SrYLuF₈ [C2/c] was studied in GGA-PBEsol, where its calculated band gap equals 6.71 eV.
Sc₃B₂N₅ [I4̄m2] was studied in HSE06 hybrid DFT, where its formation energy equals -1.00 eV per atom.